DFT results

DFT (PBEsol) predicts that randomly placed Ru atoms on Al sites in Al3Sc [Pm-3m] (5.8 per 100 lattice sites, or 8% of the Al sites) has a closest Ru···Ru contact of 2.95 Å, a d_min(Ru–Sc) of 2.77 Å, a d_min(Ru–Al) of 2.59 Å, a closest Sc···Sc contact of 3.90 Å, a d_min(Sc–Al) of 2.75 Å and a closest Al···Al contact of 2.65 Å.